First-principles data

Q: What does r²SCAN give for Cr3Si-type trimolybdenum silicide (-4.5% [001] uniaxial strain, lateral dimensions fixed)?
A: The energy difference ΔE with respect to the unstrained lattice is 53.94 meV atom⁻¹ and the uniaxial normal stress (compression negative) is -27.69 GPa.

Q: What does PBEsol give for Ir4Mn (space group C2/m)?
A: The smallest first-neighbour distance of manganese is 2.574 Å and the d_max from Mn to its first coordination shell is 2.691 Å.

Task: estimate the rSCAN result for RuSn2 (space group I4/mcm) (under uniaxial strain of -1.6% in the [100] direction).
Answer: D(E) averaged from about 0.2 eV below to about 0.2 eV above E_F 0.570 states/eV per atom

Q: What does r²SCAN give for RhNiCu3Al5 (space group P4mm) (+1% (100) biaxial strain)?
A: The D(E) averaged from about 0.2 eV below to about 0.2 eV above E_F is 0.297 states/eV per atom and the mean in-plane stress σ_∥ (positive = tensile) is 1.253 GPa.